First-principles data

| formula | case | method | remark | result |
|---|---|---|---|---|
| unsupported (101) nanosheet comprising 8 cationic layers of orthorhombic Pca21-HfO₂ | polar axis ∥ c, double-sided NH₃ adsorption at 1 per 36 Å² per face | r²SCAN+rVV10 | not checked against measurements; it may have no barrier to the lower form; only metastable | polar displacement in the film's middle as a share of the bulk's (along the bulk's direction) 52 %; polar displacement of the cations relative to the anions in the film's middle (in-plane magnitude) 0.155 Å; polar displacement of the cations relative to the anions in the film's middle (toward the positive face) 0.063 Å |
| t-ZrO₂ (space group P42/nmc) with 6.25% La on cation sites, 1.56% compensating V_O and 3.12% uncompensated V_O, each per O site | σ = 0, single SQS configuration, Zr₃₀La₂O₆₁ | r²SCAN+rVV10 | - | effective coordination number of La 7.6; mean bond length of La 2.436 Å; effective coordination number of Zr 6.4; mean bond length of Zr 2.150 Å; effective coordination number of O 3.3; mean bond length of O 2.160 Å |
| gaseous Mo(NtBu)2(NH2)2 | name: diamidobis(tert-butylimido)molybdenum | ωB97M-V without VV10//ωB97X-D3(BJ) | - | dipole moment 1.03 D |
| single Re atom on freestanding monolayer 1H-WS₂ with a V_W defect | - | RPBE on r²SCAN+rVV10 geometries | the same calculation in r2SCAN+rVV10 missed its lab check; a second code binds it more weakly | binding energy (at its deepest site, against the free atom, positive if bound) 11.42 eV |
| methylated a-SiO₂ representing SiOCH, with surface densities of 2.8 nm⁻² for Si-CH₃ and 1.4 nm⁻² for OH | reaction O-H* + SiMe3(OMe) → O-SiMe3* + MeOH (SiMe3(OMe) = methoxytrimethylsilane), A = 1.45 nm² per cell | rev-vdW-DF2//r²SCAN+rVV10 | r2SCAN+rVV10 missed its lab check on barriers; one patch of a glass that a learned potential made; the slab may have a lower form | activation barrier (from the adsorbed state) 1.36 eV; transition-state energy (relative to the separated reactants) 0.52 eV |
| Nb in place of one Si atom 2.5 Å below the Si-terminated tetragonal MoSi2(112) surface | - | r²SCAN+rVV10 on rescaled rev-vdW-DF2 geometries | the same calculation in rev-vdW-DF2 missed its lab check on pure metals | substitution energy (Nb taken from solid Nb, Si returned to solid Si) 1.34 eV; segregation energy (from the like site 4.4 Å deep, negative if this site is favored) -0.33 eV |
| InGaZnO₄ (amorphous, low density, 5.53 g/cm³) | O atom (bonded to 2 In and 1 Zn; 2.98 Å from the defect) at interstitial H (charge -1; as H on metal; nearest metals In at 1.9 Å, In at 2.3 Å, Ga at 3.2 Å, In at 3.2 Å and In at 3.3 Å) | r²SCAN | not checked against measurements; a learned potential made the glass; usually not the lowest form at this charge; without the cell's charged background, about 0.2 eV higher per unit of positive charge; with the core hole its sign may differ | initial-state O 1s binding-energy shift (relative to its element's mean in the defect-free film) -0.91 eV; initial-state O 1s binding-energy shift (relative to the same atom without the defect) -0.33 eV |
| Bi at the coincidence interface of Cu(111) with β-Si3N4(0001) | one solute atom per 0.50 nm², matched at 9:1 surface cells, rotated by 0°, Si3N4 strained by -0.3% and -0.3% | GGA-PBEsol | the same calculation in r2SCAN missed its lab check; an idealized interface, with no sites tried inside the Si3N4; the conductor would break within itself first; the fracture surfaces are metastable; includes a transfer of charge that parted faces wouldn't have | Rice-Wang change in the work of separation per solute atom (negative if embrittling) (solute on the Si3N4 fracture surface) -0.79 eV |
| gaseous SiEt2Cl⁺ | singlet, cation of: chlorodiethylsilicon | ωB97X-D3(BJ) | - | zero-point energy 3.641 eV |
| SiO₂/Al₀.₂₅Ga₀.₇₅N (polar faces) | mean line of the regular O atoms inside the amorphous SiO2 in a stack | HSE06 ΔSCF | one small model of the interface | core-level O 1s binding energy (from the valence band maximum of Al0.25Ga0.75N, calibrated to one measured line) 529.44 eV |
| H_i near the interface of Al₀.₂₅Ga₀.₇₅N grown pseudomorphically on GaN(0001) | 2.5 Å into GaN from interface 2, N face (0001̄) of GaN against Al₀.₂₅Ga₀.₇₅N, bonded to 1 N at charge +1 and to 3 Ga at charge -1 | HSE | one site in one model; this method missed its lab check | isotropic H-1 hyperfine coupling of the atom with the most spin (charge state 0) 1196.8 MHz |
| adlayer of tmm on Ru(10-15) | 1.35 nm² cell, tmm: trimethylenemethane | RPBE//rev-vdW-DF2 | a forced packing, past saturation | mean formation energy per adsorbate (4.4 per nm², against CH4(g) and H2(g)) 4.99 eV; mean formation energy per adsorbate (5.2 per nm², against CH4(g) and H2(g)) 5.58 eV |
| wurtzite ZnO alloyed with Be at 33.3% of the cation sites | zero stress, single Zn₃₂Be₁₆O₄₈ SQS, monodomain state | GGA-PBEsol | not checked against measurements | elastic constant C11 237 GPa; elastic constant C12 119 GPa; elastic constant C13 110 GPa; elastic constant C33 254 GPa; elastic constant C44 54 GPa |
| amorphous phase of In-Ga-Zn-O with 5:1:6 cation stoichiometry | In atom (neighbours O at 2.08, 2.13, 2.15, 2.15, 2.26 and 2.37 Å; nearest metal Zn at 3.03 Å; 3.13 Å from the defect) at interstitial H (charge 0; as H on metal; nearest metals Zn at 1.7 Å, In at 2.5 Å, Zn at 3.1 Å, In at 3.1 Å and In at 3.3 Å) | r²SCAN | a learned potential made the glass; the structure isn't a minimum in HSE06; this form is never the stable one in HSE06 | net s spin on the atom (in its PAW sphere) -0.002 electrons; net p spin on the atom (in its PAW sphere) -0.002 electrons; net d spin on the atom (in its PAW sphere) 0.000 electrons |
| amorphous Ta2O5 with 4.7 OH per nm² | reaction [C2H3O2]* + MoO2Cl2 → Cl* + [C2H3O2]MoO2Cl* at a full inhibitor layer of acetic acid (bound by AcOH + OH* → C2H3O2* + H2O; 3.9 per nm²), 1.27 nm² cell | HSE06-D3(BJ)//r²SCAN+rVV10 | not checked against measurements; a lower path may exist; one patch of a glass that a learned potential made; the reference layer relaxed to a lower form; the slab has a lower form; the top may be a constrained point on the way into the layer | transition-state energy (relative to the separated reactants) -0.73 eV |
| the midpoint of the slip by 1/6[11-2] on (111) in a random fcc Ag0.833Zn0.167 alloy | without segregation | RPBE on r²SCAN geometries | not checked against measurements | generalized stacking fault energy 71.6 mJ/m² |
| free pair of neutral indium and gold atoms | collision: head-on, energy: CM frame, electronic state: lowest found | scalar-relativistic r²SCAN | not checked against measurements | distance of closest approach (at 1 eV) 1.971 Å; distance of closest approach (at 3 eV) 1.897 Å; distance of closest approach (at 10 eV) 1.740 Å; distance of closest approach (at 30 eV) 1.536 Å; distance of closest approach (at 100 eV) 1.268 Å; distance of closest approach (at 300 eV) 1.012 Å |
| cyclo[CH2CH2CH2CH2CH2] adsorbed on Mo/N-terminated β-Mo2N(001) | - | detailed balance with unit sticking on optB88-vdW//rev-vdW-DF2 | the same calculation in rev-vdW-DF2 missed its lab check on binding energies | log10 of the desorption rate constant in s⁻¹ (200 °C) 8.6; log10 of the desorption rate constant in s⁻¹ (300 °C) 9.8; log10 of the desorption rate constant in s⁻¹ (400 °C) 10.7 |
| Al6 cluster on freestanding monolayer MoS₂ with one in 16 top S atoms missing | lowest-lying isomer found, unreacted with the support | GGA-PBEsol | the same calculation in r2SCAN+rVV10 missed its lab check | energy per atom relative to the bulk metal 0.85 eV; binding energy per atom against free atoms (positive if bound) 2.96 eV |
| O-vacancy defect near the Hf₀.₅Zr₀.₅O₂(100) (orthorhombic)/SiO₂ (amorphous) interface | 1.8 Å into the amorphous SiO2 from interface 1, total charge 0, reaction: Si-Si + a free H atom → Si• + H-Si, or a bridge of H | HSE | one path at one site in one model; an end point may not be fully relaxed; may include a change elsewhere in the stack; the path dips below its end; not checked against measurements | reverse barrier 0.49 eV; reaction energy (final less initial state) -0.43 eV |
| Ga-doped rutile TiO₂ with 2 Ga replacing Ti and 1 O vacancy per 8 formula units | (101) film commensurately strained to a IrO₂ substrate, minimum-energy configuration among those examined, P1, ideal rutile crystal axes, single domain, 0 K, all strains held constant | r²SCAN+rVV10 with PBEsol's Born charges and ε∞ | this method missed its lab check; for one orientation of the dopants; undoped rutile TiO2 comes out much too soft | lowest principal static permittivity 50.0; middle principal static permittivity 73.5; highest principal static permittivity 107 |
| adsorbate-free α-Al₂O₃(0001) | ordered monolayer of the amine C12H27N (R-NH2 → RNH2*, R = dodecyl), packing density 5.11 molecules/nm², 1 per supercell | r²SCAN+rVV10 on rev-vdW-DF2 geometries | not checked against measurements | reaction energy per molecule (from the uncoated surface and the gas, negative if favourable) -2.46 eV |
| W(CH₃)₅ adspecies on the Si termination of tetragonal WSi₂(112) | - | rev-vdW-DF2 | - | shortest bond from adsorbate W to surface W 2.69 Å; shortest bond from adsorbate W to surface Si 2.76 Å; shortest bond from adsorbate C to surface Si 1.90 Å; longest W-C bond length within the adsorbate 2.57 Å; longest W-H bond length within the adsorbate 2.09 Å; C-H bond length within the adsorbate 1.17 Å |
| HCl adsorbed on Si0.5Ge0.5(100)-(2×1), with one Cl on each dimer atom | coverage 0.82 per nm², intact | r²SCAN+rVV10 | one random arrangement of the alloy | net Bader charge on the adsorbate -0.01 e; vacuum level shift on adsorption 0.27 eV |